Computed values

formula  case  theory  remark  result
uncoated wurtzite-phase ZnO (10-10)  ordered monolayer of the carboxylic acid C13H10O2 (R-COOH → RCOO* + H*, R = biphenyl-4-yl, H* on a surface anion), areal density 2.39 nm⁻², 2-molecule supercell  optB88-vdW on rev-vdW-DF2 geometries  this kind of calculation missed its lab check; such changes were mostly too negative  vacuum level shift ΔE_vac on coating, excluding band bending -0.90 eV
clean iridium (111) surface  ordered monolayer of the thiol C10H5F17S (R-SH → RS* + ½ H2, R = 1H,1H,2H,2H-perfluorodecyl), areal density 3.14 nm⁻², 2-molecule supercell  r2SCAN+rVV10 on rev-vdW-DF2 geometries  this kind of calculation missed its lab check; such changes were mostly too negative  work function shift ΔΦ on coating -0.46 eV
clean (100) facet of TiN  ordered monolayer of the thiol C7H8S (R-SH → RS* + ½ H2, R = benzyl), areal density 3.74 nm⁻², 1-molecule supercell  rev-vdW-DF2  this kind of calculation missed its lab check; such changes were mostly too negative  work function shift ΔΦ on coating 0.89 eV
clean tantalum (110) surface  ordered monolayer of the phosphonic acid C8H19O3P (R-PO(OH)2 → RPO3* + H2, R = octyl), areal density 5.21 nm⁻², 2-molecule supercell  r2SCAN+rVV10 on rev-vdW-DF2 geometries  this kind of calculation missed its lab check; such changes were mostly too negative  work function shift ΔΦ on coating -3.20 eV
adsorbate-free θ-phase TaN(0001) with Ta as the top layer  ordered monolayer of the phosphonic acid C8H19O3P (R-PO(OH)2 → RPO3H* + ½ H2, R = octyl), areal density 3.84 nm⁻², 2-molecule supercell  rev-vdW-DF2  this kind of calculation missed its lab check; such changes were mostly too negative; a head's P has sunk onto the metal, so it's no plain phosphonate; a packing that reacted further is lower, so the layer may not last; a proton has passed between the heads, so the equation gives their average form  work function shift ΔΦ on coating -2.16 eV
clean rutile TiO2(110)  ordered monolayer of the carboxylic acid C12H24O2 (R-COOH → RCOO* + H*, R = undecyl, H* on a surface anion), areal density 3.49 nm⁻², 2-molecule supercell  r2SCAN+rVV10 on rev-vdW-DF2 geometries  this kind of calculation missed its lab check; sensitive to the slab's thickness; such changes were mostly too negative  vacuum level shift ΔE_vac on coating, excluding band bending -1.24 eV
clean (10-10) facet of AlN  ordered monolayer of the sulfonic acid C4H10O3S (R-SO3H → RSO3* + H*, R = butyl, H* on a surface anion), areal density 3.24 nm⁻², 1-molecule supercell  optB88-vdW on rev-vdW-DF2 geometries  this kind of calculation missed its lab check; such changes were mostly too negative  vacuum level shift ΔE_vac on coating, excluding band bending -0.71 eV
H–Ge(111) (one H on each surface Ge)  ordered monolayer of the alkyne C12H5F17 (Ge-H* + R-C≡CH → Ge-CH=CHR*, R = 1H,1H,2H,2H-perfluorodecyl), areal density 2.89 nm⁻², 2-molecule supercell  rev-vdW-DF2  this kind of calculation missed its lab check; such changes were mostly too negative  vacuum level shift ΔE_vac on coating, excluding band bending 0.92 eV
clean silver (111) surface  ordered monolayer of the alkyne C6H10 (R-C≡CH → RCC* + ½ H2, R = butyl), areal density 3.97 nm⁻², 2-molecule supercell  BEEF-vdW on rev-vdW-DF2 geometries  this kind of calculation missed its lab check; such changes were mostly too negative  work function shift ΔΦ on coating -1.29 eV
bare (-111) surface of the monoclinic polymorph of HfO2  ordered monolayer of the phosphonic acid C6H2F5O3P (R-PO(OH)2 → RPO3H* + H*, R = pentafluorophenyl, H* on a surface anion), areal density 2.29 nm⁻², 1-molecule supercell  rev-vdW-DF2  this kind of calculation missed its lab check; such changes were mostly too negative; protons moved, so the layer isn't quite the equation's product  vacuum level shift ΔE_vac on coating, excluding band bending -0.08 eV
clean rhodium (111) surface  ordered monolayer of the carboxylic acid C12H24O3 (R-COOH → RCOO* + ½ H2, R = 11-hydroxyundecyl), areal density 4.6 nm⁻², 2-molecule supercell  rev-vdW-DF2  this kind of calculation missed its lab check; such changes were mostly too negative  work function shift ΔΦ on coating -2.20 eV
clean gold (111) surface  ordered monolayer of the carboxylic acid C7HF5O2 (R-COOH → RCOO* + ½ H2, R = pentafluorophenyl), areal density 2.75 nm⁻², 1-molecule supercell  rev-vdW-DF2  this kind of calculation missed its lab check; such changes were mostly too negative; without the herringbone reconstruction  work function shift ΔΦ on coating 0.55 eV
clean (110) facet of RuO2  ordered monolayer of the thiol C8H18S (R-SH → RS* + H*, R = octyl, H* on a surface anion), areal density 5.1 nm⁻², 2-molecule supercell  BEEF-vdW on rev-vdW-DF2 geometries  this kind of calculation missed its lab check; r2SCAN+rVV10's magnetism here may be an artefact; such changes were mostly too negative; a packing that reacted further is lower, so the layer may not last; without spin, though the layer may be magnetic  work function shift ΔΦ on coating -2.07 eV
clean nickel (111) surface  ordered monolayer of the phosphonic acid C12H27O3P (R-PO(OH)2 → RPO3* + H2, R = dodecyl), areal density 3.21 nm⁻², 1-molecule supercell  r2SCAN+rVV10 on rev-vdW-DF2 geometries  this kind of calculation missed its lab check; such changes were mostly too negative  work function shift ΔΦ on coating -0.73 eV
bare β-Mo2N(001)  ordered monolayer of the thiol C18H38S (R-SH → RS* + ½ H2, R = octadecyl), 3.69 molecules per nm², 2 per cell  optB88-vdW on rev-vdW-DF2 geometries  this kind of calculation missed its lab check; r2SCAN+rVV10's magnetism here may be an artefact; such changes were mostly too negative; noisy by about 0.05 eV  work function shift ΔΦ on coating -0.94 eV
clean (110) facet of NiAl  ordered monolayer of the thiol C12H23F3S (R-SH → RS* + ½ H2, R = 12,12,12-trifluorododecyl), areal density 2.89 nm⁻², 1-molecule supercell  r2SCAN+rVV10 on rev-vdW-DF2 geometries  this kind of calculation missed its lab check; such changes were mostly too negative  work function shift ΔΦ on coating -0.28 eV
clean aluminum (111) surface  ordered monolayer of the sulfonic acid C18H38O3S (R-SO3H → RSO3* + ½ H2, R = octadecyl), areal density 4.15 nm⁻², 2-molecule supercell  BEEF-vdW on rev-vdW-DF2 geometries  this kind of calculation missed its lab check; such changes were mostly too negative; a thicker slab binds a little more weakly  work function shift ΔΦ on coating -0.97 eV
clean (10-10) facet of GaN  ordered monolayer of the carboxylic acid C3H6O2 (R-COOH → RCOO* + H*, R = ethyl, H* on a surface anion), areal density 3.04 nm⁻², 1-molecule supercell  BEEF-vdW on rev-vdW-DF2 geometries  this kind of calculation missed its lab check; such changes were mostly too negative  vacuum level shift ΔE_vac on coating, excluding band bending -1.49 eV
bare W(110)  ordered monolayer of the phosphonic acid C11H23O3P (R-PO(OH)2 → RPO3H* + ½ H2, R = undec-10-enyl), 3.54 molecules per nm², 1 per cell  r2SCAN+rVV10 on rev-vdW-DF2 geometries  this kind of calculation missed its lab check; such changes were mostly too negative  work function shift ΔΦ on coating -2.12 eV
bare Pt(111)  ordered monolayer of the thiol C6H5F9S (R-SH → RS* + ½ H2, R = 1H,1H,2H,2H-perfluorohexyl), 3.75 molecules per nm², 1 per cell  BEEF-vdW on rev-vdW-DF2 geometries  this kind of calculation missed its lab check; such changes were mostly too negative  work function shift ΔΦ on coating -0.21 eV
bare α-Al2O3(0001)  ordered monolayer of the carboxylic acid C7HF5O2 (R-COOH → RCOO* + H*, R = pentafluorophenyl, H* on a surface anion), 2.04 molecules per nm², 2 per cell  rev-vdW-DF2  this kind of calculation missed its lab check; such changes were mostly too negative; a surface atom has sunk, which raises the work function, and another form may be as low  vacuum level shift ΔE_vac on coating, excluding band bending 0.19 eV
bare CoSi2(111), ending in a Si-Co-Si trilayer  ordered monolayer of the carboxylic acid C19H38O2 (R-COOH → RCOO* + ½ H2, R = octadecyl), 5.47 molecules per nm², 2 per cell  BEEF-vdW on rev-vdW-DF2 geometries  this kind of calculation missed its lab check; such changes were mostly too negative  work function shift ΔΦ on coating -1.64 eV
bare rutile SnO2(110)  ordered monolayer of the phosphonic acid C8H19O3P (R-PO(OH)2 → RPO3H* + H*, R = octyl, H* on a surface anion), 4.66 molecules per nm², 2 per cell  rev-vdW-DF2  this kind of calculation missed its lab check; sensitive to the slab's thickness; such changes were mostly too negative; not every molecule is bonded to the surface; a proton has passed between the heads, so the equation gives their average form  vacuum level shift ΔE_vac on coating, excluding band bending -1.59 eV
bare hexagonal La2O3(0001)  ordered monolayer of the carboxylic acid C9H18O2 (R-COOH → RCOO* + H*, R = octyl, H* on a surface anion), 2.99 molecules per nm², 2 per cell  optB88-vdW on rev-vdW-DF2 geometries  this kind of calculation missed its lab check; such changes were mostly too negative; includes a rearrangement of the surface  vacuum level shift ΔE_vac on coating, excluding band bending -0.83 eV